{"formula": "Mo2Nb6Hf", "sg": "C2/m", "case": "(10-1) slab", "xc": "DFT (r2SCAN)", "electron work function [eV]": 4.19}
{"formula": "TaIn15Ag16Te24Se8", "sg": "P1", "xc": "r²SCAN+rVV10", "crystal density [g/cc]": 5.97, "E_hull (compound itself excluded from the hull) [meV atom⁻¹]": 49, "cohesion energy [eV atom⁻¹]": 3.15}
{"formula": "ordered AgIn0.5Ga0.5O2", "sg": "P-3m1", "case": "(10-10) slab", "xc": "DFT (r2SCAN)", "adsorption energy for H2O bound to a cationic metal or metalloid centre [eV]": -0.79, "adsorption energy for CO bound to a cationic metal or metalloid centre [eV]": -0.31, "ΔΔE_ads(CO − H2O) at a metal/metalloid ion site [eV]": 0.48}
{"formula": "Sr3BiBr3", "sg": "I4132", "xc": "r²SCAN+rVV10", "modulus of elasticity in shear [GPa]": 11, "E-modulus [GPa]": 28}
{"formula": "AuLa4Te3", "sg": "Pm-3m", "xc": "r²SCAN+rVV10", "magnetization M [μB/atom]": 0.00}
{"formula": "Sn3In4O12", "sg": "P-1", "xc": "TASK", "calculated smallest vertical gap minus fundamental gap at the TASK level [eV]": 0.04}
{"formula": "MoCu2O4", "sg": "Fddd", "xc": "hybrid DFT (HSE06)", "calculated Eg [eV]": 2.29}
{"formula": "Sc2Zr", "sg": "C2/m", "xc": "DFT (r2SCAN)", "crystal density [g/cc]": 4.13, "E_hull (compound itself excluded from the hull) [meV atom⁻¹]": 5, "cohesion energy [eV atom⁻¹]": 4.58, "DOS at EF [per eV per atom]": 0.81}